At the PBE level, a (0001)-oriented surface of quartz (SiO2) (P3221) (5.5 Å film) shows an electron affinity (EA) of 4.3 eV. In experiments on SiO2 (phase not stated), the electron affinity is 0.9 eV.